At the DFT (PBEsol) level, KCdSbCl₆ (P312, no. 149) (remark: doubtful) shows an effective mass of electrons of 1.05 m_0.
At the DFT (PBEsol) level, silver cadmium gallium sulfide (AgCd₂GaS₄) (I4̄2m, no. 121) shows an effective mass of electrons of 0.12 m_0.
At the TASK level, CsKS (Pnma) shows an effective mass of electrons of 0.63 m_0.
At the DFT (PBEsol) level, CsSnBiI₄Br₂ (Cc, no. 9) shows an effective mass of electrons of 0.67 m_0.
At the DFT-LDA level, rubidium lithium iridium hydride (Rb₂LiIrH₆) (P3̄m1, no. 164) (remark: doubtful) shows an effective mass of electrons of 0.41 m_0.
At the r2SCAN+D4 level, gallium monochloride (C2/m, no. 12) shows an effective mass of electrons of 0.55 m_0.
According to HSE06+D3(BJ), a sheet of TiCl2 (R3m) (2 layers) has an effective mass of electrons of 1.31 m_0.
At the WC level, MgLaInSiO₆ (I4̄, no. 82) shows an effective mass of electrons of 0.42 m_0.
At the DFT (r2SCAN) level, ordered In₀.₂₅Ga₀.₂₅Al₀.₅P₀.₅Sb₀.₂₅As₀.₂₅ (Cm, no. 8) shows an effective mass of electrons of 0.18 m_0.
At the DFT (r2SCAN) level, CuAgSb2S4 (Pmn21) shows an effective mass of electrons of 0.37 m_0.
According to r2SCAN+rVV10, calcium mercury iodide (Ca₂HgI₄) (R3̄m, no. 166) has an effective mass of electrons of 0.82 m_0.
At the hybrid DFT (HSE06) level, MgCd2Hf3N6 (P31m) shows an effective mass of electrons of 0.30 m_0.
At the SCAN level, ordered Sn₀.₅Ge₀.₅SSe (P1, no. 1) shows an effective mass of electrons of 0.39 m_0.
According to DFT (PBEsol), lithium cyanide (Pnma, no. 62) has an effective mass of electrons of 1.34 m_0.
According to HSE03, Cu₂CdGeS₃Se (Cm, no. 8) has an effective mass of electrons of 0.15 m_0.
According to HLE16, ordered In₀.₂₅Al₀.₇₅P₀.₅Sb₀.₅ (C2, no. 5) has an effective mass of electrons of 0.13 m_0.